Computed values

* wurtzite GaN (P63mc), Pt on Ga's site, net spin 3 μB at charge 0 and 2 μB at charge -1: HSE06 (0/−) CTL above the VBM 2.38 eV, (0/−) CTL below the CBM 0.83 eV
* zincblende silicon carbide, silicon-site iridium, minimum-energy configuration at every charge state: HSE06 (remark: not checked against measurements) (+/0) CTL above the VBM 1.86 eV, rate of change with pressure of E$_T$ − E$_V$ for the (+1/0) level 3 meV/GPa, rate of change with pressure of E$_C$ − E$_T$ for the (+1/0) level -6 meV/GPa
* hafnium silicate (I4$_1$/amd, #141), aluminum at an interstitial site: G₀W₀@r²SCAN + r²SCAN relaxation energies (remark: a lower state may be missing; the guest may have taken a host atom's site; the host's gap may be too narrow; the carriers probably lie mostly on the host's atoms; not converged with the cell's size; not checked against measurements) (+/−) CTL above the VBM 6.16 eV
* Mo_Te–V_Te complex with both defects in the same Te plane of free-standing monolayer 2H-MoTe$_2$: r²SCAN+rVV10+SOC (remark: such values missed their lab check) (2+/+) CTL above the VBM -0.60 eV, (2+/+) CTL below the CBM 1.64 eV, (+2/+1) transition level referenced to vacuum -5.55 eV, (−/2−) CTL above the VBM 1.41 eV, (−/2−) CTL below the CBM -0.37 eV, (-1/-2) transition level referenced to vacuum -3.54 eV
* B-tantala (C2/c, #15), platinum at an interstitial site: HSE06 (remark: a lower state may be missing; spin-orbit coupling matters here, and is left out; less sure for a partly filled d or f shell; the carriers may be the host's own; a charge may not be stable; the host's gap is unsure; this method missed its lab check) (5+/4+) CTL above the VBM 0.40 eV, (5+/4+) CTL below the CBM 4.36 eV
* diamond cubic silicon, vanadium at an interstitial site, net magnetization 3 μB (q = +2), 4 μB (q = +1): DD-r²SCAN (remark: this level is far from its measurements) (2+/+) CTL above the VBM 0.40 eV, (2+/+) CTL below the CBM 0.74 eV
* ZB indium arsenide, magnesium at an interstitial site: DD-RSH-CAM + a hydrogenic model with r²SCAN's band mass (remark: a lower state may be missing; spin-orbit coupling matters here, and is left out; this method missed its lab check) (2+/+) CTL above the VBM 0.52 eV, (2+/+) CTL below the CBM 0.01 eV, (+/0) CTL above the VBM 0.53 eV, (+/0) CTL below the CBM 0.00 eV
* low quartz (silica), silicon-site gold, net magnetization 2 μB (q = +1), 1 μB (q = 0): HISS (remark: this method missed its lab check) (+/0) CTL above the VBM 1.17 eV, (+/0) CTL below the CBM 7.80 eV
* zincblende gallium antimonide, antimony-site chlorine: HSE06 (remark: an unsure finite-size correction; spin-orbit coupling matters here, and is left out) (2+/0) CTL above the VBM 0.50 eV, (2+/0) CTL below the CBM 0.38 eV
* tetragonal perovskite PTO, titanium-site cobalt: DD-RSH-CAM (remark: a charge may not be stable; less sure for a partly filled d or f shell; this method missed its lab check) (−/2−) CTL above the VBM 1.36 eV, (−/2−) CTL below the CBM 2.52 eV
* rhombohedral BTO, copper at an interstitial site: G₀W₀@r²SCAN + r²SCAN relaxation energies (remark: a lower state may be missing; less sure for a partly filled d or f shell; the host's gap is unsure; not converged with the cell's size; not checked against measurements) (3+/2+) CTL above the VBM 1.12 eV, (2+/+) CTL above the VBM 2.55 eV
* rhombohedral yttrium oxyfluoride (R-3m, #166), arsenic at an interstitial site: G₀W₀@r²SCAN + r²SCAN relaxation energies (remark: a lower state may be missing; the guest may have taken a host atom's site; an unsure finite-size correction; the host's gap may be too narrow; not converged with the cell's size; not checked against measurements) (5+/3+) CTL above the VBM 1.56 eV, (3+/+) CTL above the VBM 3.88 eV